Task: estimate the hybrid DFT (HSE06) result for ordered Cd0.125Hg0.375Mg0.5S0.25Se0.75 in Cm, No. 8.
Answer: shortest distance from S to its first shell of neighbours 2.452 Å and longest distance from S to its first shell of neighbours 2.591 Å

Q: What does rev-vdW-DF2 give for HfZrVS6 (hafnium zirconium vanadium sulfide) in P3m1, No. 156 (+6.75% shear strain between [11-20] and [1-100]) (remark: doubtful: the cells may differ in a second way, such as a distortion that only some of them made, so their differences needn't come from the stated change)?
A: The shortest distance from S to its first shell of neighbours is 2.319 Å.

Q: What does hybrid DFT (HSE06) give for Ba2YInAg2S2Se4 in C2/m?
A: The shortest distance from S to its first shell of neighbours is 2.542 Å and the longest distance from S to its first shell of neighbours is 3.137 Å.

Q: What does DFT (r2SCAN) give for Sc4ZrS (scandium zirconium sulfide) in C2/c, No. 15?
A: The shortest distance from S to its first shell of neighbours is 2.479 Å and the longest distance from S to its first shell of neighbours is 2.547 Å.